First-principles data

At the r2SCAN+rVV10 level, Zn4TeSe3 (R3m) shows a κph,a (300 K, r2SCAN BTE) of 13.08 W/mK, a component of the lattice thermal conductivity tensor along b at 300 K (DFT-r2SCAN, BTE) of 13.08 W/mK, a lattice thermal conductivity along [001] at 300 K obtained by solving the BTE with r2SCAN force constants of 10.22 W/mK, a κ-weighted median phonon MFP (r2SCAN, BTE, 300 K) of 126.5 nm, a r2SCAN-BTE orientationally averaged lattice thermal conductivity at 300 K in the isotopically pure limit of 12.67 W/mK and a fractional four-phonon contribution to the inverse lifetime of heat-carrying phonons at 300 K from Boltzmann transport theory at the r2SCAN level of 17.2 %.
At the r2SCAN+rVV10 level, YAgTe2 (P-421m) shows a κph,a (300 K, r2SCAN BTE) of 1.13 W/mK, a component of the lattice thermal conductivity tensor along b at 300 K (DFT-r2SCAN, BTE) of 1.13 W/mK, a lattice thermal conductivity along [001] at 300 K obtained by solving the BTE with r2SCAN force constants of 1.13 W/mK, a κ-weighted median phonon MFP (r2SCAN, BTE, 300 K) of 20.2 nm, a r2SCAN-BTE orientationally averaged lattice thermal conductivity at 300 K in the isotopically pure limit of 1.13 W/mK and a fractional four-phonon contribution to the inverse lifetime of heat-carrying phonons at 300 K from Boltzmann transport theory at the r2SCAN level of 13.3 %.
According to r2SCAN, BiScO3 (R3c) has a κph,a (300 K, r2SCAN BTE) of 3.28 W/mK, a component of the lattice thermal conductivity tensor along b at 300 K (DFT-r2SCAN, BTE) of 3.28 W/mK, a lattice thermal conductivity along [001] at 300 K obtained by solving the BTE with r2SCAN force constants of 3.50 W/mK, a κ-weighted median phonon MFP (r2SCAN, BTE, 300 K) of 37.6 nm, a r2SCAN-BTE orientationally averaged lattice thermal conductivity at 300 K in the isotopically pure limit of 3.36 W/mK and a fractional four-phonon contribution to the inverse lifetime of heat-carrying phonons at 300 K from Boltzmann transport theory at the r2SCAN level of 18.6 %.
At the r2SCAN level, spinel CdIn2O4 shows a κph,a (300 K, r2SCAN BTE) of 16.48 W/mK, a component of the lattice thermal conductivity tensor along b at 300 K (DFT-r2SCAN, BTE) of 16.48 W/mK, a lattice thermal conductivity along [001] at 300 K obtained by solving the BTE with r2SCAN force constants of 16.48 W/mK, a κ-weighted median phonon MFP (r2SCAN, BTE, 300 K) of 165.6 nm, a r2SCAN-BTE orientationally averaged lattice thermal conductivity at 300 K in the isotopically pure limit of 16.61 W/mK and a fractional four-phonon contribution to the inverse lifetime of heat-carrying phonons at 300 K from Boltzmann transport theory at the r2SCAN level of 5.3 %.
According to r2SCAN+rVV10, 4H-PbI2 has a κph,a (300 K, r2SCAN BTE) of 0.87 W/mK, a component of the lattice thermal conductivity tensor along b at 300 K (DFT-r2SCAN, BTE) of 0.87 W/mK, a lattice thermal conductivity along [001] at 300 K obtained by solving the BTE with r2SCAN force constants of 0.38 W/mK, a κ-weighted median phonon MFP (r2SCAN, BTE, 300 K) of 11.3 nm, a r2SCAN-BTE orientationally averaged lattice thermal conductivity at 300 K in the isotopically pure limit of 0.70 W/mK and a fractional four-phonon contribution to the inverse lifetime of heat-carrying phonons at 300 K from Boltzmann transport theory at the r2SCAN level of 21.1 %.
According to r2SCAN+rVV10, ilmenite NaSbO3 (R-3) has a κph,a (300 K, r2SCAN BTE) of 12.76 W/mK, a component of the lattice thermal conductivity tensor along b at 300 K (DFT-r2SCAN, BTE) of 12.76 W/mK, a lattice thermal conductivity along [001] at 300 K obtained by solving the BTE with r2SCAN force constants of 3.34 W/mK, a κ-weighted median phonon MFP (r2SCAN, BTE, 300 K) of 43.7 nm, a r2SCAN-BTE orientationally averaged lattice thermal conductivity at 300 K in the isotopically pure limit of 9.65 W/mK and a fractional four-phonon contribution to the inverse lifetime of heat-carrying phonons at 300 K from Boltzmann transport theory at the r2SCAN level of 6.8 %.
According to r2SCAN+rVV10, Bi2Te3 (R-3m) has a κph,a (300 K, r2SCAN BTE) of 2.20 W/mK, a component of the lattice thermal conductivity tensor along b at 300 K (DFT-r2SCAN, BTE) of 2.20 W/mK, a lattice thermal conductivity along [001] at 300 K obtained by solving the BTE with r2SCAN force constants of 0.75 W/mK, a κ-weighted median phonon MFP (r2SCAN, BTE, 300 K) of 24.1 nm, a r2SCAN-BTE orientationally averaged lattice thermal conductivity at 300 K in the isotopically pure limit of 1.73 W/mK and a fractional four-phonon contribution to the inverse lifetime of heat-carrying phonons at 300 K from Boltzmann transport theory at the r2SCAN level of 9.0 %. In experiments on Bi2Te3 (R-3m), the thermal conductivity is 2 W/(m K) (single crystal, 2.3e+19 carriers per cm³, in the basal plane, 300 K, n-type) and the thermal conductivity is 0.7 W/(m K) (along c, 300 K, lattice part).
According to r2SCAN, Rb2MgSiTe4 (I-42m) has a κph,a (300 K, r2SCAN BTE) of 0.64 W/mK, a component of the lattice thermal conductivity tensor along b at 300 K (DFT-r2SCAN, BTE) of 0.64 W/mK, a lattice thermal conductivity along [001] at 300 K obtained by solving the BTE with r2SCAN force constants of 1.52 W/mK, a κ-weighted median phonon MFP (r2SCAN, BTE, 300 K) of 10.1 nm, a r2SCAN-BTE orientationally averaged lattice thermal conductivity at 300 K in the isotopically pure limit of 0.96 W/mK and a fractional four-phonon contribution to the inverse lifetime of heat-carrying phonons at 300 K from Boltzmann transport theory at the r2SCAN level of 15.5 %.
At the r2SCAN level, NaGaGe2O6 (C2/c) shows a κph,a (300 K, r2SCAN BTE) of 3.06 W/mK, a component of the lattice thermal conductivity tensor along b at 300 K (DFT-r2SCAN, BTE) of 3.40 W/mK, a lattice thermal conductivity along [001] at 300 K obtained by solving the BTE with r2SCAN force constants of 4.53 W/mK, a κ-weighted median phonon MFP (r2SCAN, BTE, 300 K) of 20.5 nm, a r2SCAN-BTE orientationally averaged lattice thermal conductivity at 300 K in the isotopically pure limit of 3.73 W/mK and a fractional four-phonon contribution to the inverse lifetime of heat-carrying phonons at 300 K from Boltzmann transport theory at the r2SCAN level of 13.9 %.
According to r2SCAN, Zn2SiO4-III (Pnma) has a κph,a (300 K, r2SCAN BTE) of 8.82 W/mK, a component of the lattice thermal conductivity tensor along b at 300 K (DFT-r2SCAN, BTE) of 12.79 W/mK, a lattice thermal conductivity along [001] at 300 K obtained by solving the BTE with r2SCAN force constants of 12.70 W/mK, a κ-weighted median phonon MFP (r2SCAN, BTE, 300 K) of 117.8 nm, a r2SCAN-BTE orientationally averaged lattice thermal conductivity at 300 K in the isotopically pure limit of 11.74 W/mK and a fractional four-phonon contribution to the inverse lifetime of heat-carrying phonons at 300 K from Boltzmann transport theory at the r2SCAN level of 8.8 %.
According to r2SCAN, clinopyroxene MgGeO3 (C2/c) has a κph,a (300 K, r2SCAN BTE) of 10.79 W/mK, a component of the lattice thermal conductivity tensor along b at 300 K (DFT-r2SCAN, BTE) of 9.85 W/mK, a lattice thermal conductivity along [001] at 300 K obtained by solving the BTE with r2SCAN force constants of 16.54 W/mK, a κ-weighted median phonon MFP (r2SCAN, BTE, 300 K) of 76.6 nm, a r2SCAN-BTE orientationally averaged lattice thermal conductivity at 300 K in the isotopically pure limit of 13.07 W/mK and a fractional four-phonon contribution to the inverse lifetime of heat-carrying phonons at 300 K from Boltzmann transport theory at the r2SCAN level of 3.4 %.
At the r2SCAN level, La2TiO5 (Pnma) shows a κph,a (300 K, r2SCAN BTE) of 2.08 W/mK, a component of the lattice thermal conductivity tensor along b at 300 K (DFT-r2SCAN, BTE) of 4.35 W/mK, a lattice thermal conductivity along [001] at 300 K obtained by solving the BTE with r2SCAN force constants of 1.91 W/mK, a κ-weighted median phonon MFP (r2SCAN, BTE, 300 K) of 14.6 nm, a r2SCAN-BTE orientationally averaged lattice thermal conductivity at 300 K in the isotopically pure limit of 2.78 W/mK and a fractional four-phonon contribution to the inverse lifetime of heat-carrying phonons at 300 K from Boltzmann transport theory at the r2SCAN level of 14.7 %.
According to r2SCAN, CrGeO4 (I41md) (remark: without scattering by electrons or spins) has a κph,a (300 K, r2SCAN BTE) of 24.70 W/mK, a component of the lattice thermal conductivity tensor along b at 300 K (DFT-r2SCAN, BTE) of 24.70 W/mK, a lattice thermal conductivity along [001] at 300 K obtained by solving the BTE with r2SCAN force constants of 32.20 W/mK, a r2SCAN-BTE orientationally averaged lattice thermal conductivity at 300 K in the isotopically pure limit of 27.87 W/mK and a phonon thermal conductivity κph in the direction where it is highest, from the Boltzmann equation with r2SCAN at 300 K of 32.20 W/mK.
According to r2SCAN, ilmenite-type ZnSnO3 has a κph,a (300 K, r2SCAN BTE) of 7.61 W/mK, a component of the lattice thermal conductivity tensor along b at 300 K (DFT-r2SCAN, BTE) of 7.61 W/mK, a lattice thermal conductivity along [001] at 300 K obtained by solving the BTE with r2SCAN force constants of 5.88 W/mK, a κ-weighted median phonon MFP (r2SCAN, BTE, 300 K) of 46.1 nm, a r2SCAN-BTE orientationally averaged lattice thermal conductivity at 300 K in the isotopically pure limit of 7.12 W/mK and a fractional four-phonon contribution to the inverse lifetime of heat-carrying phonons at 300 K from Boltzmann transport theory at the r2SCAN level of 12.0 %.
According to r2SCAN+rVV10, Mg3MoN4 (Pmn21) has a κph,a (300 K, r2SCAN BTE) of 41.63 W/mK, a component of the lattice thermal conductivity tensor along b at 300 K (DFT-r2SCAN, BTE) of 33.54 W/mK, a lattice thermal conductivity along [001] at 300 K obtained by solving the BTE with r2SCAN force constants of 43.67 W/mK, a κ-weighted median phonon MFP (r2SCAN, BTE, 300 K) of 144.4 nm, a r2SCAN-BTE orientationally averaged lattice thermal conductivity at 300 K in the isotopically pure limit of 42.78 W/mK and a fractional four-phonon contribution to the inverse lifetime of heat-carrying phonons at 300 K from Boltzmann transport theory at the r2SCAN level of 2.4 %.
At the r2SCAN level, Sc2TeS2 (Immm) shows a κph,a (300 K, r2SCAN BTE) of 6.48 W/mK, a component of the lattice thermal conductivity tensor along b at 300 K (DFT-r2SCAN, BTE) of 7.56 W/mK, a lattice thermal conductivity along [001] at 300 K obtained by solving the BTE with r2SCAN force constants of 4.41 W/mK, a κ-weighted median phonon MFP (r2SCAN, BTE, 300 K) of 23.2 nm, a r2SCAN-BTE orientationally averaged lattice thermal conductivity at 300 K in the isotopically pure limit of 6.22 W/mK and a fractional four-phonon contribution to the inverse lifetime of heat-carrying phonons at 300 K from Boltzmann transport theory at the r2SCAN level of 15.1 %.
According to r2SCAN, Mg2Si5N8 (Cc) has a κph,a (300 K, r2SCAN BTE) of 9.77 W/mK, a component of the lattice thermal conductivity tensor along b at 300 K (DFT-r2SCAN, BTE) of 6.64 W/mK, a lattice thermal conductivity along [001] at 300 K obtained by solving the BTE with r2SCAN force constants of 11.71 W/mK, a κ-weighted median phonon MFP (r2SCAN, BTE, 300 K) of 174.1 nm, a r2SCAN-BTE orientationally averaged lattice thermal conductivity at 300 K in the isotopically pure limit of 9.21 W/mK and a fractional four-phonon contribution to the inverse lifetime of heat-carrying phonons at 300 K from Boltzmann transport theory at the r2SCAN level of 8.4 %.
At the r2SCAN+rVV10 level, CuZn2GaTe4 (I-42m) shows a κph,a (300 K, r2SCAN BTE) of 13.18 W/mK, a component of the lattice thermal conductivity tensor along b at 300 K (DFT-r2SCAN, BTE) of 13.18 W/mK, a lattice thermal conductivity along [001] at 300 K obtained by solving the BTE with r2SCAN force constants of 13.12 W/mK, a κ-weighted median phonon MFP (r2SCAN, BTE, 300 K) of 187.8 nm, a r2SCAN-BTE orientationally averaged lattice thermal conductivity at 300 K in the isotopically pure limit of 13.51 W/mK and a fractional four-phonon contribution to the inverse lifetime of heat-carrying phonons at 300 K from Boltzmann transport theory at the r2SCAN level of 16.2 %.
At the r2SCAN level, BaMnTeO6 (P312) (remark: without scattering by spins) shows a κph,a (300 K, r2SCAN BTE) of 9.81 W/mK, a component of the lattice thermal conductivity tensor along b at 300 K (DFT-r2SCAN, BTE) of 9.81 W/mK, a lattice thermal conductivity along [001] at 300 K obtained by solving the BTE with r2SCAN force constants of 4.98 W/mK, a r2SCAN-BTE orientationally averaged lattice thermal conductivity at 300 K in the isotopically pure limit of 8.29 W/mK and a phonon thermal conductivity κph in the direction where it is highest, from the Boltzmann equation with r2SCAN at 300 K of 9.81 W/mK.
According to r2SCAN, ordered Sr0.25Ca0.75O (Pm-3m) has a κph,a (300 K, r2SCAN BTE) of 10.97 W/mK, a component of the lattice thermal conductivity tensor along b at 300 K (DFT-r2SCAN, BTE) of 10.97 W/mK, a lattice thermal conductivity along [001] at 300 K obtained by solving the BTE with r2SCAN force constants of 10.97 W/mK, a κ-weighted median phonon MFP (r2SCAN, BTE, 300 K) of 71.3 nm, a r2SCAN-BTE orientationally averaged lattice thermal conductivity at 300 K in the isotopically pure limit of 11.05 W/mK and a fractional four-phonon contribution to the inverse lifetime of heat-carrying phonons at 300 K from Boltzmann transport theory at the r2SCAN level of 9.3 %.
At the r2SCAN level, LaBiO3 (R3c) shows a κph,a (300 K, r2SCAN BTE) of 2.70 W/mK, a component of the lattice thermal conductivity tensor along b at 300 K (DFT-r2SCAN, BTE) of 2.70 W/mK, a lattice thermal conductivity along [001] at 300 K obtained by solving the BTE with r2SCAN force constants of 2.36 W/mK, a κ-weighted median phonon MFP (r2SCAN, BTE, 300 K) of 17.2 nm, a r2SCAN-BTE orientationally averaged lattice thermal conductivity at 300 K in the isotopically pure limit of 2.59 W/mK and a fractional four-phonon contribution to the inverse lifetime of heat-carrying phonons at 300 K from Boltzmann transport theory at the r2SCAN level of 9.5 %.
At the r2SCAN level, defect chalcopyrite CdGa2Te4 (I-4) shows a κph,a (300 K, r2SCAN BTE) of 3.37 W/mK, a component of the lattice thermal conductivity tensor along b at 300 K (DFT-r2SCAN, BTE) of 3.37 W/mK, a lattice thermal conductivity along [001] at 300 K obtained by solving the BTE with r2SCAN force constants of 4.01 W/mK, a κ-weighted median phonon MFP (r2SCAN, BTE, 300 K) of 91.0 nm, a r2SCAN-BTE orientationally averaged lattice thermal conductivity at 300 K in the isotopically pure limit of 3.64 W/mK and a fractional four-phonon contribution to the inverse lifetime of heat-carrying phonons at 300 K from Boltzmann transport theory at the r2SCAN level of 10.1 %.
According to r2SCAN, HgZn2S3 (Cc) has a κph,a (300 K, r2SCAN BTE) of 2.28 W/mK, a component of the lattice thermal conductivity tensor along b at 300 K (DFT-r2SCAN, BTE) of 1.67 W/mK, a lattice thermal conductivity along [001] at 300 K obtained by solving the BTE with r2SCAN force constants of 2.47 W/mK, a κ-weighted median phonon MFP (r2SCAN, BTE, 300 K) of 59.7 nm, a r2SCAN-BTE orientationally averaged lattice thermal conductivity at 300 K in the isotopically pure limit of 2.14 W/mK and a fractional four-phonon contribution to the inverse lifetime of heat-carrying phonons at 300 K from Boltzmann transport theory at the r2SCAN level of 25.3 %.
According to r2SCAN, YMnGaO5 (Pbam) (remark: without scattering by spins) has a κph,a (300 K, r2SCAN BTE) of 8.50 W/mK, a component of the lattice thermal conductivity tensor along b at 300 K (DFT-r2SCAN, BTE) of 11.02 W/mK, a lattice thermal conductivity along [001] at 300 K obtained by solving the BTE with r2SCAN force constants of 13.53 W/mK, a r2SCAN-BTE orientationally averaged lattice thermal conductivity at 300 K in the isotopically pure limit of 11.08 W/mK and a phonon thermal conductivity κph in the direction where it is highest, from the Boltzmann equation with r2SCAN at 300 K of 13.53 W/mK.
According to r2SCAN, Zn3InAlO6 (R3m) has a κph,a (300 K, r2SCAN BTE) of 30.55 W/mK, a component of the lattice thermal conductivity tensor along b at 300 K (DFT-r2SCAN, BTE) of 30.55 W/mK, a lattice thermal conductivity along [001] at 300 K obtained by solving the BTE with r2SCAN force constants of 15.01 W/mK, a κ-weighted median phonon MFP (r2SCAN, BTE, 300 K) of 129.1 nm, a r2SCAN-BTE orientationally averaged lattice thermal conductivity at 300 K in the isotopically pure limit of 26.54 W/mK and a fractional four-phonon contribution to the inverse lifetime of heat-carrying phonons at 300 K from Boltzmann transport theory at the r2SCAN level of 7.4 %.
According to r2SCAN, KSn (I41/acd) has a κph,a (300 K, r2SCAN BTE) of 0.40 W/mK, a component of the lattice thermal conductivity tensor along b at 300 K (DFT-r2SCAN, BTE) of 0.40 W/mK, a lattice thermal conductivity along [001] at 300 K obtained by solving the BTE with r2SCAN force constants of 0.35 W/mK, a κ-weighted median phonon MFP (r2SCAN, BTE, 300 K) of 22.5 nm, a r2SCAN-BTE orientationally averaged lattice thermal conductivity at 300 K in the isotopically pure limit of 0.38 W/mK and a fractional four-phonon contribution to the inverse lifetime of heat-carrying phonons at 300 K from Boltzmann transport theory at the r2SCAN level of 10.7 %.
At the r2SCAN level, ZnGaPS (R3m) shows a κph,a (300 K, r2SCAN BTE) of 30.26 W/mK, a component of the lattice thermal conductivity tensor along b at 300 K (DFT-r2SCAN, BTE) of 30.26 W/mK, a lattice thermal conductivity along [001] at 300 K obtained by solving the BTE with r2SCAN force constants of 33.10 W/mK, a κ-weighted median phonon MFP (r2SCAN, BTE, 300 K) of 408.2 nm, a r2SCAN-BTE orientationally averaged lattice thermal conductivity at 300 K in the isotopically pure limit of 32.63 W/mK and a fractional four-phonon contribution to the inverse lifetime of heat-carrying phonons at 300 K from Boltzmann transport theory at the r2SCAN level of 10.2 %.
At the r2SCAN level, perovskite YMnO3 (remark: without scattering by spins) shows a κph,a (300 K, r2SCAN BTE) of 4.97 W/mK, a component of the lattice thermal conductivity tensor along b at 300 K (DFT-r2SCAN, BTE) of 6.94 W/mK, a lattice thermal conductivity along [001] at 300 K obtained by solving the BTE with r2SCAN force constants of 5.97 W/mK, a r2SCAN-BTE orientationally averaged lattice thermal conductivity at 300 K in the isotopically pure limit of 5.97 W/mK and a phonon thermal conductivity κph in the direction where it is highest, from the Boltzmann equation with r2SCAN at 300 K of 6.94 W/mK.
According to r2SCAN+rVV10, AlS (P63/mmc) has a κph,a (300 K, r2SCAN BTE) of 57.80 W/mK, a component of the lattice thermal conductivity tensor along b at 300 K (DFT-r2SCAN, BTE) of 57.80 W/mK, a κ-weighted median phonon MFP (r2SCAN, BTE, 300 K) of 114.1 nm, a r2SCAN-BTE orientationally averaged lattice thermal conductivity at 300 K in the isotopically pure limit of 40.38 W/mK, a fractional four-phonon contribution to the inverse lifetime of heat-carrying phonons at 300 K from Boltzmann transport theory at the r2SCAN level of 10.0 % and a phonon thermal conductivity κph in the direction where it is highest, from the Boltzmann equation with r2SCAN at 300 K of 57.80 W/mK.
According to r2SCAN, half-Heusler LiMgSb has a κph,a (300 K, r2SCAN BTE) of 10.70 W/mK, a component of the lattice thermal conductivity tensor along b at 300 K (DFT-r2SCAN, BTE) of 10.70 W/mK, a lattice thermal conductivity along [001] at 300 K obtained by solving the BTE with r2SCAN force constants of 10.70 W/mK, a κ-weighted median phonon MFP (r2SCAN, BTE, 300 K) of 117.9 nm, a r2SCAN-BTE orientationally averaged lattice thermal conductivity at 300 K in the isotopically pure limit of 10.86 W/mK and a fractional four-phonon contribution to the inverse lifetime of heat-carrying phonons at 300 K from Boltzmann transport theory at the r2SCAN level of 8.6 %.
According to r2SCAN+rVV10, defect chalcopyrite HgIn2Te4 (I-4) has a κph,a (300 K, r2SCAN BTE) of 1.54 W/mK, a component of the lattice thermal conductivity tensor along b at 300 K (DFT-r2SCAN, BTE) of 1.54 W/mK, a lattice thermal conductivity along [001] at 300 K obtained by solving the BTE with r2SCAN force constants of 1.44 W/mK, a κ-weighted median phonon MFP (r2SCAN, BTE, 300 K) of 52.2 nm, a r2SCAN-BTE orientationally averaged lattice thermal conductivity at 300 K in the isotopically pure limit of 1.52 W/mK and a fractional four-phonon contribution to the inverse lifetime of heat-carrying phonons at 300 K from Boltzmann transport theory at the r2SCAN level of 17.4 %.
According to r2SCAN, Li3AlH6 (R-3) has a κph,a (300 K, r2SCAN BTE) of 6.94 W/mK, a component of the lattice thermal conductivity tensor along b at 300 K (DFT-r2SCAN, BTE) of 6.94 W/mK, a lattice thermal conductivity along [001] at 300 K obtained by solving the BTE with r2SCAN force constants of 6.95 W/mK, a κ-weighted median phonon MFP (r2SCAN, BTE, 300 K) of 28.2 nm, a r2SCAN-BTE orientationally averaged lattice thermal conductivity at 300 K in the isotopically pure limit of 6.99 W/mK and a fractional four-phonon contribution to the inverse lifetime of heat-carrying phonons at 300 K from Boltzmann transport theory at the r2SCAN level of 7.5 %.